Calculated properties

When ZnInAlSe4 (zinc indium aluminum selenide) in No. 82 is calculated with the study of doping limits (r²SCAN, against HSE06's band edges), the n-type doping limit below the conduction band minimum is 0.19 eV, the p-type Fermi-level pinning energy above the valence-band maximum is 0.95 eV and the higher of the two doping limits, each measured into the gap from its band edge is 0.95 eV. We ran DFT (r2SCAN) on the (100) surface of Mg2Ni4C in I41/amd (no spin) and found that its WF is 4.47 eV. When Ba2TeBr2 in No. 164 is calculated with DD-RSH-CAM with spin-orbit coupling, the calculated Eg is 4.33 eV. We ran DFT (r2SCAN) on the Nd-Fe-Co compound Nd2Fe4Co13 in No. 160 and found that its volume per atom is 13.2 Å3/atom. We ran DFT (r2SCAN) on the (001) surface of AgAu5Ge in P4/mmm and found that its WF is 4.96 eV. When a single cobalt impurity atom in ZrTi2C2 (zirconium titanium carbide) in No. 166 is calculated with DFT (r2SCAN), the cobalt heat of solution is 0.22 eV, the Co solution enthalpy at saturation is 0.98 eV and the volume change per Co solute atom is 4.6 Å3. When SrAl4O7 (strontium dialuminate) in No. 15 is calculated with a fit to the RPA's screening (on r²SCAN's bands), the screening parameter μ is 1.36 Å⁻¹. When RbBePO4 (rubidium beryllium phosphate) in No. 33 is calculated with the study of doping limits (r²SCAN, against HSE06's band edges), the n-type doping limit below the conduction band minimum is 1.44 eV.